DFT-r2SCAN predicts that ZnRuO4 in P2/c has an average partial charge on zinc by Bader partitioning of 1.46 e, an average partial charge on ruthenium by Bader partitioning of 2.24 e and an average partial charge on oxygen by Bader partitioning of -0.93 e.
r²SCAN+rVV10 predicts that La2SnBi in Cmcm, orthorhombic has an average partial charge on lanthanum by Bader partitioning of 1.43 e, an average partial charge on tin by Bader partitioning of -1.28 e and an average partial charge on bismuth by Bader partitioning of -1.59 e.
DFT-r2SCAN predicts that La2SiO5 in P21/c has an average partial charge on lanthanum by Bader partitioning of 2.19 e, an average partial charge on silicon by Bader partitioning of 3.29 e and an average partial charge on oxygen by Bader partitioning of -1.54 e.
DFT-r2SCAN predicts that LaAgAs2 in Pbcm, orthorhombic has an average partial charge on lanthanum by Bader partitioning of 1.63 e, an average partial charge on silver by Bader partitioning of 0.01 e and an average partial charge on arsenic by Bader partitioning of -0.82 e.
r²SCAN+U+rVV10 predicts that KTi2Cl7 in P2_1/m, monoclinic has an average partial charge on potassium by Bader partitioning of 0.91 e, an average partial charge on titanium by Bader partitioning of 1.90 e and an average partial charge on chlorine by Bader partitioning of -0.67 e.
DFT-r2SCAN predicts that VMoPt4 in P4/mmm has an average partial charge on vanadium by Bader partitioning of 1.21 e, an average partial charge on molybdenum by Bader partitioning of 0.97 e and an average partial charge on platinum by Bader partitioning of -0.55 e.
r²SCAN+rVV10 gives C13H8ClNO4 in Cc an average partial charge on carbon by Bader partitioning of 0.19 e, an average partial charge on hydrogen by Bader partitioning of 0.09 e, an average partial charge on oxygen by Bader partitioning of -0.84 e, an average partial charge on nitrogen by Bader partitioning of 0.38 e and an average partial charge on chlorine by Bader partitioning of -0.22 e.
DFT-r2SCAN predicts that Zr2FeGe2 in P4/mbm, tetragonal has an average partial charge on zirconium by Bader partitioning of 1.40 e, an average partial charge on iron by Bader partitioning of -0.14 e and an average partial charge on germanium by Bader partitioning of -1.33 e.